DFT results

amorphous InGaZnO4 with 6.9 OH per nm², band of the antisymmetric C-H stretch of CH3 bonded to Ga (2 modes per cell) at the reacting site after the step O-GaMe2* + H2O → O-GaMe(OH)* + CH4 (earlier: GaMe3 binds at O-H and loses Me as CH4), 1.2 nm² cell by DFT-PBEsol (remark: not checked against measurements; one small patch, and a learned potential made the glass; the product may have lower forms; rough, from few k-points) -> absolute IR intensity A per cell (E ∥ surface, both directions summed) 7.5 km/mol
Q³ α-cristobalite SiO₂(101) surface (4.9 SiOH nm⁻²), band of the Si-O stretch of OH bonded to Si (mixed with the bend of OH bonded to Si; one mode per cell) at the reacting site after the step O-Hf(OMe)3* → O-HfH(OMe)2* + H2C=O (earlier: Hf(OMe)4 monomer binds at O-H and loses OMe as MeOH), cell covering 1.6 square nanometres by DFT-PBEsol (remark: not checked against measurements; another conformer than in r2SCAN+rVV10; the product may have lower forms) -> per-cell infrared absorption intensity for light polarized normal to the surface 7.9 km/mol